Computed values

monoclinic Ta3Si4C5Ge2 (No. 8) by r²SCAN -> mass per unit volume 7.473 g/cm³, average nearest-neighbor distance ⟨d_NN⟩ 2.016 angstrom, unit cell dimension a 12.51 angstrom, b 3.053 angstrom, cell parameter along the c axis 10.01 angstrom, lattice parameter β (conventional cell) 90.08 °
BaHf3O6 (R32) by GGA-PBEsol -> mass per unit volume 9.594 g/cm³, average nearest-neighbor distance ⟨d_NN⟩ 2.096 angstrom, unit cell dimension a 5.944 angstrom, cell parameter along the c axis 13.05 angstrom, average first-shell bond length around the Hf site 2.139 angstrom
SnZrSe4 (I-4) by r²SCAN -> mass per unit volume 4.419 g/cm³, average nearest-neighbor distance ⟨d_NN⟩ 2.547 angstrom, unit cell dimension a 6.023 angstrom, cell parameter along the c axis 10.89 angstrom, average of the 4 shortest interatomic distances from the Zr site 2.550 angstrom
YAl3N4 (C2/m) by GGA-PBEsol -> mass per unit volume 4.707 g/cm³, average nearest-neighbor distance ⟨d_NN⟩ 2.051 angstrom, unit cell dimension a 13.62 angstrom, b 2.990 angstrom, cell parameter along the c axis 10.11 angstrom, lattice parameter β (conventional cell) 129.3 °
trigonal Cd3SSeTe (No. 156) by r²SCAN -> mass per unit volume 6.693 g/cm³, average nearest-neighbor distance ⟨d_NN⟩ 2.842 angstrom, unit cell dimension a 4.052 angstrom, cell parameter along the c axis 10.05 angstrom, average of the 6 shortest interatomic distances from the Cd site 2.880 angstrom
cubic Sn (No. 221) by GGA-PBE -> mass per unit volume 6.697 g/cm³, average nearest-neighbor distance ⟨d_NN⟩ 3.088 angstrom, unit cell dimension a 3.088 angstrom, average of the 6 shortest interatomic distances from the Sn site 3.088 angstrom; vs measured: Sn (body-centred tetragonal, I41/amd): density 7.28 g/cm³
zinc-blende ZnO by GGA-PBE (remark: doubtful) -> mass per unit volume 5.449 g/cm³; vs measured: ZnO (hexagonal, P63mc): density 5606 kg/m³ (293 K)
rhombohedral ordered Mg0.5Zn0.5SnO3 (No. 146) by GGA-PBE -> mass per unit volume 5.943 g/cm³, average nearest-neighbor distance ⟨d_NN⟩ 2.060 angstrom, unit cell dimension a 5.350 angstrom, cell parameter along the c axis 14.30 angstrom, average of the 6 shortest interatomic distances from the Sn site 2.109 angstrom
cubic BaSrFeBiO6 (No. 216), +0.5% uniaxial strain along [110] by GGA-PBEsol (remark: not the ground state) -> mass per unit volume 7.103 g/cm³, average nearest-neighbor distance ⟨d_NN⟩ 2.082 angstrom, minimum first-shell coordination distance d_min of Sr 2.746 angstrom, longest center-to-vertex distance in the Sr coordination polyhedron 3.061 angstrom, mean transverse strain ε_trans -0.189 %
monoclinic NbTa2Ge2Si4 (No. 5) by GGA-PBE -> mass per unit volume 8.608 g/cm³, average nearest-neighbor distance ⟨d_NN⟩ 2.603 angstrom, unit cell dimension a 4.876 angstrom, b 8.446 angstrom, cell parameter along the c axis 6.674 angstrom, lattice parameter β (conventional cell) 90.06 °
HfWGe2Si2 (C2) by r²SCAN -> mass per unit volume 9.961 g/cm³, average nearest-neighbor distance ⟨d_NN⟩ 2.559 angstrom, unit cell dimension a 4.869 angstrom, b 8.906 angstrom, cell parameter along the c axis 4.963 angstrom, lattice parameter β (conventional cell) 119.2 °
cubic CSiO4 (No. 216) by GGA-PBEsol -> mass per unit volume 2.153 g/cm³, average nearest-neighbor distance ⟨d_NN⟩ 1.405 angstrom, unit cell dimension a 6.848 angstrom, average of the 4 shortest interatomic distances from the C site 1.367 angstrom
w-AlN by GGA-PBE -> mass per unit volume 3.201 g/cm³, average nearest-neighbor distance ⟨d_NN⟩ 1.902 angstrom, unit cell dimension a 3.129 angstrom, cell parameter along the c axis 5.016 angstrom, average of the 4 shortest interatomic distances from the N site 1.905 angstrom; vs measured: density 3.26 g/cm³ (point group 6mm), a = 3.11 Å (hP4)
InNbO4 (P-4m2) by GGA-PBEsol -> mass per unit volume 6.770 g/cm³, average nearest-neighbor distance ⟨d_NN⟩ 2.015 angstrom, unit cell dimension a 3.502 angstrom, cell parameter along the c axis 5.436 angstrom, average of the 4 shortest interatomic distances from the In site 2.081 angstrom
Ba2LaAu3O7 (Pmmm) by r²SCAN -> mass per unit volume 8.704 g/cm³, average nearest-neighbor distance ⟨d_NN⟩ 2.226 angstrom, unit cell dimension a 4.015 angstrom, b 4.227 angstrom, cell parameter along the c axis 12.55 angstrom, average first-shell bond length around the Au site 2.135 angstrom
rhombohedral HfNiSi4 (No. 166) by GGA-PBEsol -> mass per unit volume 6.356 g/cm³, average nearest-neighbor distance ⟨d_NN⟩ 2.367 angstrom, unit cell dimension a 3.671 angstrom, cell parameter along the c axis 23.47 angstrom, average of the 8 shortest interatomic distances from the Hf site 2.731 angstrom
tetragonal ordered GeZr0.5Ti0.5O3 (No. 99) by GGA-PBE -> mass per unit volume 4.558 g/cm³, average nearest-neighbor distance ⟨d_NN⟩ 1.961 angstrom, unit cell dimension a 5.468 angstrom, cell parameter along the c axis 4.634 angstrom, average of the 12 shortest interatomic distances from the Ge site 2.817 angstrom
orthorhombic FeCo2Ni4Au (No. 25) by GGA-PBEsol -> mass per unit volume 11.09 g/cm³, average nearest-neighbor distance ⟨d_NN⟩ 2.465 angstrom, unit cell dimension a 3.580 angstrom, b 3.601 angstrom, cell parameter along the c axis 7.030 angstrom, average of the 12 shortest interatomic distances from the Au site 2.566 angstrom
cubic BaTiO3, -0.8% uniaxial strain along [110] by GGA-PBE -> mass per unit volume 5.954 g/cm³, average nearest-neighbor distance ⟨d_NN⟩ 2.173 angstrom, minimum first-shell coordination distance d_min of O 2.007 angstrom, longest center-to-vertex distance in the O coordination polyhedron 2.019 angstrom, mean transverse strain ε_trans 0.195 %; vs measured: unstrained BaTiO3 (cubic, Pm-3m): density 6.02 g/cm³
InAgO (F-43m) by GGA-PBE -> mass per unit volume 7.638 g/cm³, average nearest-neighbor distance ⟨d_NN⟩ 2.564 angstrom, unit cell dimension a 5.921 angstrom, average of the 4 shortest interatomic distances from the In site 2.564 angstrom
Zr3Hg (Pm-3n) by GGA-PBEsol -> mass per unit volume 9.339 g/cm³, average nearest-neighbor distance ⟨d_NN⟩ 2.844 angstrom, unit cell dimension a 5.525 angstrom, average of the 12 shortest interatomic distances from the Hg site 3.089 angstrom; vs measured: a = 5.56 Å (A15)
trigonal PbZnTe2 (No. 156) by rev-vdW-DF2 -> mass per unit volume 6.840 g/cm³, average nearest-neighbor distance ⟨d_NN⟩ 2.822 angstrom, unit cell dimension a 4.310 angstrom, cell parameter along the c axis 15.93 angstrom, average first-shell bond length around the Te site 2.922 angstrom
rhombohedral ordered In0.5Al0.5O (No. 166) by GGA-PBEsol -> mass per unit volume 6.235 g/cm³, average nearest-neighbor distance ⟨d_NN⟩ 2.145 angstrom, unit cell dimension a 2.900 angstrom, cell parameter along the c axis 19.07 angstrom, average of the 12 shortest interatomic distances from the In site 2.832 angstrom
trigonal AlB3N3Sb (No. 156) by PBE+D3(BJ) -> mass per unit volume 4.830 g/cm³, average nearest-neighbor distance ⟨d_NN⟩ 1.759 angstrom, unit cell dimension a 2.691 angstrom, cell parameter along the c axis 12.24 angstrom, average first-shell bond length around the Sb site 2.393 angstrom